| Formula | System | Theory | Remark | Result |
|---|---|---|---|---|
| gaseous C2H2 | name: acetylene | ωB97X-D3(BJ) | - | Hirshfeld charge on each CH group 0.00 e |
| amorphous indium-gallium oxide (3:1 In:Ga) | O atom (bonded to 4 In; 3.06 Å from the defect) at interstitial H (charge -1; as a hydroxyl; nearest metals In at 2.6 Å, In at 2.6 Å, In at 2.6 Å, In at 2.8 Å and In at 3.1 Å) | LAK on r2SCAN geometries | such values missed their lab check; a learned potential made the glass; it may ionize in a larger cell; metals trap two of the electrons, and in HSE06 such forms are almost never as stable as charge +1; includes a lasting rearrangement of the glass | electric quadrupole coupling constant C_Q of the O-17 nucleus -1.72 MHz |
| Zn–Cd pair (neutral atoms, isolated) | lowest state identified, spin-unrestricted SCF | scalar-relativistic MP2 | unlike r2SCAN's | twice the total spin projection (2S_z) at 1.4 Å 0.00 |
| initially clean TiN(100) after adsorption of 5.6 Cl atoms per nm² | reaction 1/2 Cl2(g) → Cl(surface), cell area 0.71 nm² | RPBE//r2SCAN+rVV10 | not checked against measurements | mean energy change of the reaction on going from zero to this coverage -1.99 eV; average reaction energy from 2.8 per nm² to this coverage -1.83 eV |
| SiCl2 on clean W(110) | molecular adsorbate, areal density 0.88 nm⁻² | vdW-DF2 | at best metastable, as a reacted form is lower in r2SCAN+rVV10 | shortest interfacial Si-W bond, adsorbate Si to substrate W 2.48 Å |
| Al(C2H5)2Cp adsorbed on Al-terminated Al3Ta(110) | - | rev-vdW-DF2 | this method missed its lab check on binding energies; some starts fell apart, so it may be short-lived | harmonic Gibbs free energy of adsorption at 10 Pa and 200 °C 0.48 eV; harmonic Gibbs free energy of adsorption at 10 Pa and 300 °C 0.76 eV; harmonic Gibbs free energy of adsorption at 10 Pa and 400 °C 1.04 eV |
| gas-phase reaction Ge(Me-amd)2 → Ge(Me-amd) + Me-amd | Me-amd: N,N'-dimethylacetamidinato | a collision-limit estimate on ωB97M(2)//PBE0-D3(BJ) | not checked against measurements | log10 k_∞ (s⁻¹), upper bound, 200 °C -13.3; log10 k_∞ (s⁻¹), upper bound, 300 °C -7.3; log10 k_∞ (s⁻¹), upper bound, 400 °C -3.1 |
| the gas-phase dissociative electron attachment e⁻ + WCpH → WH + Cp⁻ | - | ωB97M-V//ωB97X-D3(BJ) | not checked against measurements | thermodynamic threshold energy at 0 K 2.35 eV |
| amorphous 2:1:2 indium-gallium-zinc oxide | O atom (of those within 4 Å) whose 1s level changes most at an O vacancy holding one H (charge -1; with two electrons trapped on metals) | HSE06 ΔSCF on r2SCAN geometries | not checked against measurements; a learned potential made the glass; most sites may ionize in a larger cell; some sites aren't minima in HSE06; some sites include a lasting rearrangement of the glass; most sites are probably less stable than at charge +1 | 1σ scatter in ΔE_B(O 1s) over 10 sites 0.56 eV |
| bare W(110) versus amorphous Si3N4 with surface densities of 4.3 nm⁻² NH2 and 4.3 nm⁻² NH | initial uptake of tetrakis(dimethylamido)molybdenum after the inhibitor bis(dimethylamino)dimethylsilane (100 Pa; a full layer wherever it stays), p_precursor = 10 Pa | transition-state theory on rev-vdW-DF2//r2SCAN+rVV10 (no better than guessing on published processes) | this method missed its lab check on sticking probabilities; first steps on ideal surfaces, not a film's selectivity; one patch of a glass that a learned potential made; the reference surface relaxed to a lower form; the slab has a lower form; this approach missed its lab check on selectivity; uptake on W(110) may be too high | log10 of the relative uptake rate on W(110) versus Si3N4 at 150 °C -16.2; log10 of the relative uptake rate on W(110) versus Si3N4 at 250 °C -13.8; log10 of the relative uptake rate on W(110) versus Si3N4 at 350 °C -12.1 |
| gas-phase reaction Y(iPr)Cl2 → YCl2 + iPr | - | ωB97M(2)//PBE0-D3(BJ) | not checked against measurements | ΔH_diss(298 K) of the bond 252.8 kJ/mol |
| gas-phase EI fragmentation pathway GaF3(C2H4) + e⁻ → GaF2(C2H4) + F⁺ + 2e⁻ | - | PBE0-D3(BJ)//ωB97X-D3(BJ) | not checked against measurements | thermodynamic threshold energy at 0 K 22.41 eV |